DFT results

Lu4CoSn8 (Pmm2) by DFT (PBE) => E_f -0.43 eV atom⁻¹